We ran HSE06@PBE on a neutral Ga vacancy (3-fold site) in Ga2CS [R3m] (28-atom cell) (remark: doubtful) and found that its computed largest gap near EF is 1.300 eV.